{"formula": "amorphous In-Ga-Zn oxide (In:Ga:Zn = 4:2:3)", "case": "O atom (neighbours Ga at 1.88 Å (which has 4 O), In at 2.19 Å (5 O), In at 2.33 Å (6 O), In at 2.41 Å (6 O); 2.99 Å from the defect) at an O vacancy (charge +1; the missing O was bonded to 1 In and 2 Ga; nearest metals Ga at 1.8 Å, In at 1.9 Å, Ga at 2.9 Å, In at 3.0 Å and Zn at 3.3 Å)", "xc": "HSE06 on r2SCAN geometries", "remark": "not checked against measurements; a learned potential made the glass; this form is never the stable one in HSE06", "¹⁷O a_iso [MHz]": -30.2, "smallest-magnitude principal value of the ¹⁷O hyperfine tensor [MHz]": -18.2, "¹⁷O hyperfine tensor eigenvalue of second-largest magnitude [MHz]": -18.3, "largest-magnitude ¹⁷O A-tensor principal component [MHz]": -54.0}
{"formula": "In-Ga-O in the amorphous phase (In:Ga at. ratio 1:1)", "case": "In atom (bonded to 7 O; 2.61 Å from the defect) at an O vacancy holding two H (charge +2; as one H on metal and a hydroxyl; the missing O was bonded to 1 In and 2 Ga; nearest metals Ga at 1.6 Å, In at 2.1 Å, Ga at 2.7 Å, Ga at 3.0 Å and In at 3.2 Å)", "xc": "r²SCAN", "remark": "such values missed their lab check, which had only other elements; a learned potential made the glass", "¹¹⁵In quadrupolar coupling constant C_Q [MHz]": -207, "EFG asymmetry parameter η": 0.47}
{"formula": "H_O (one H on an O site) in amorphous In-Ga-Zn oxide with In:Ga:Zn = 1:4:1", "xc": "HSE06 (relaxed in HSE06)", "remark": "a learned potential made the glass; not checked against measurements; leaves out levels buried in the valence band; some of its traps are shallow in r2SCAN, and may ionise in a larger cell", "standard deviation over sites of the occupied Kohn-Sham defect level, charge -1 [eV]": 0.42}
{"formula": "Ca-doped antipolar orthorhombic Pbca ZrO₂ with 3.12% Ca on the cation sites and 1.56% charge-compensating O vacancies on the O sites", "case": "clamped to the polar phase's (111) plane at +2% biaxial strain, in its own lowest orientation, one quasi-random Zr31CaO63 cell", "xc": "r²SCAN", "remark": "not checked against measurements", "energy above the polar Pca2_1 film [meV per formula unit]": 3.5}
{"formula": "the reaction Ir(CH2CHCH2)2* + O* → Ir(CH2CHCH2)(CH2CCH2)* + OH* on Ir(111)", "xc": "r2SCAN+rVV10//rev-vdW-DF2", "remark": "this method puts whole depositions too far uphill", "reaction energy E_rxn, non-interacting separate adsorbates [eV]": -0.06}
{"formula": "Si", "case": "substitutional Ag impurity (Ag_Si), charge 0, spin 1/2, about Cs symmetry, nucleus: Ag with 4 Si at 2.45 to 2.48 Å, part of the defect, 2.47 Å from the atom with the most spin", "xc": "DD-PBE0 on HSE06 geometries", "remark": "transition-metal guests' couplings missed their lab check; not the lowest state that a search found; not HSE06's ground state; may be spin-contaminated; sensitive to the k-mesh; rough, as it's sensitive to the k-mesh", "isotropic hyperfine coupling constant of ¹⁰⁷Ag [MHz]": 18.5, "anisotropic ¹⁰⁷Ag hyperfine constant b (A_∥ = a + 2b) [MHz]": 29.7}
{"formula": "amorphous In-Ga-Zn-O (In:Ga:Zn = 1:2:1)", "case": "O atom (neighbours Ga at 1.83 Å (which has 5 O), Ga at 1.88 Å (4 O), In at 2.14 Å (6 O); 2.69 Å from the defect) at interstitial H (charge -1; as H on metal; nearest metals Zn at 1.7 Å, Ga at 1.9 Å, Zn at 2.6 Å, Ga at 2.9 Å and In at 3.0 Å)", "xc": "r2SCAN ΔSCF", "remark": "not checked against measurements; a learned potential made the glass; usually not the lowest form at this charge; includes a lasting rearrangement of the glass; without the cell's charged background, about 0.2 eV higher per unit of positive charge", "ΔBE(O 1s) relative to the O mean in the defect-free film [eV]": -0.81}
{"formula": "zinc blende Ga₀.₇₅Sc₀.₂₅N in which O replaces 12.5% of the anions and 4.17% of the cation sites are vacant for charge compensation", "case": "stress-free, one quasi-random Ga34Sc12N42O6 cell", "xc": "HSE06 on r2SCAN+rVV10 geometries", "remark": "not checked against measurements", "VBM relative to wurtzite, aligned at the anions [eV]": 0.54, "conduction band minimum relative to that of the wurtzite phase, anion-aligned [eV]": -0.12}